Calculated properties

When a Ga_Zn center in BaCaZnS3 [Cmcm] (1/6 substitution) is calculated with DFT (r2SCAN), the substitution energy is 1.4 eV.